crystal	system	method	remark	result
SiH(NMe2)3 adsorbed on fluorinated bixbyite In2O3(111), with 3.4 bridging F per nm²	0.56 intact molecules per nm²	r2SCAN+rVV10	at best metastable, as a reacted form is lower in r2SCAN+rVV10; a bond of the surface opens	deformation energy of the surface 0.90 eV; deformation energy of the adsorbate 2.37 eV; interaction energy of the deformed adsorbate and surface -5.17 eV; nonlocal dispersion term of the adsorption energy -0.81 eV
Si(100)-(2×1) with one NH₂ and one H on each dimer (NH₂ all on the same side of the row) and adsorbed NO	0.85 intact molecules per nm²	r2SCAN+rVV10	at best metastable, as a reacted form is lower in r2SCAN+rVV10	deformation energy of the surface 0.01 eV; deformation energy of the adsorbate 0.00 eV; interaction energy of the deformed adsorbate and surface -0.23 eV; nonlocal dispersion term of the adsorption energy -0.08 eV; zero-point energy change on adsorption 0.02 eV; highest harmonic wavenumber of the adsorbate 1861 cm-1
SiH2Cl2 adsorbed on bare anatase TiO2(001)	coverage 0.78 per nm², intact	r2SCAN+rVV10	partly dissociated, with a bond stretched by over 18%; the real surface's reconstruction is left out; the surface is metastable, as it has a lower form; at best metastable, as a reacted form is lower in r2SCAN+rVV10	deformation energy of the surface 1.31 eV; deformation energy of the adsorbate 2.70 eV; interaction energy of the deformed adsorbate and surface -6.01 eV; nonlocal dispersion term of the adsorption energy -0.33 eV; zero-point energy change on adsorption 0.05 eV; highest harmonic wavenumber of the adsorbate 2256 cm-1
CF2 adsorbed on GaN(10-10), with one NH2 on each top Ga and one H on each top N	coverage 1.01 per nm², intact	r2SCAN+rVV10	at best metastable, as a reacted form is lower in r2SCAN+rVV10	deformation energy of the surface 0.81 eV; deformation energy of the adsorbate 0.41 eV; interaction energy of the deformed adsorbate and surface -2.44 eV; nonlocal dispersion term of the adsorption energy -0.19 eV; zero-point energy change on adsorption 0.08 eV; highest harmonic wavenumber of the adsorbate 1109 cm-1
N₂H₄ on unpassivated InP(110)	0.68 intact molecules per nm²	r2SCAN+rVV10	-	deformation energy of the surface 0.10 eV; deformation energy of the adsorbate 0.01 eV; interaction energy of the deformed adsorbate and surface -1.48 eV; nonlocal dispersion term of the adsorption energy -0.17 eV; zero-point energy change on adsorption 0.07 eV; highest harmonic wavenumber of the adsorbate 3519 cm-1
N₂H₄ on hydroxylated monoclinic HfO₂(001) with 7.6 bridging OH per nm²	0.95 intact molecules per nm²	r2SCAN+rVV10	-	deformation energy of the surface 0.65 eV; deformation energy of the adsorbate 0.12 eV; interaction energy of the deformed adsorbate and surface -2.26 eV; nonlocal dispersion term of the adsorption energy -0.31 eV; zero-point energy change on adsorption 0.14 eV; highest harmonic wavenumber of the adsorbate 3513 cm-1
Ge(100)-(2×1) with one OH and one H on each dimer (OH all on the same side of the row) and adsorbed XeF₂	0.78 intact molecules per nm²	r2SCAN+rVV10	at best metastable, as a reacted form is lower in r2SCAN+rVV10	deformation energy of the surface 0.08 eV; deformation energy of the adsorbate 0.02 eV; interaction energy of the deformed adsorbate and surface -0.57 eV; nonlocal dispersion term of the adsorption energy -0.19 eV; zero-point energy change on adsorption 0.01 eV; highest harmonic wavenumber of the adsorbate 541 cm-1
ZrCl₄ on clean F-43m ZnS(110)	0.82 intact molecules per nm²	r2SCAN+rVV10	-	deformation energy of the surface 0.48 eV; deformation energy of the adsorbate 1.10 eV; interaction energy of the deformed adsorbate and surface -2.94 eV; nonlocal dispersion term of the adsorption energy -0.44 eV; zero-point energy change on adsorption 0.02 eV; highest harmonic wavenumber of the adsorbate 394 cm-1